Calculated properties

r²SCAN gives TaMnCo2Sb2 (P-4m2) a maximum on-site magnetic moment of 3.95 Bohr magnetons, a net magnetization of 0.45 T, a magnitude of the spin polarisation P at the Fermi energy of 100 % and an energetic preference for ferromagnetism over the lowest-lying alternative ordering of 8.4 meV per magnetic atom.
r²SCAN gives Na2Zr9C6O6 (C2/m) a bulk modulus of 126 GPa.